First-principles data

HSE06, changed by as much as spin-orbit coupling changes PBE's predicts that monoclinic HgU₂O₇ (C2/m, no. 12) (gap: HSE06, wavelength: 589, thickness: 500) has a calculated SOC-corrected band gap of 2.81 eV. HSE06 gives TlCu4Ga3Cl16 (C222) a calculated SOC-corrected band gap of 1.73 eV.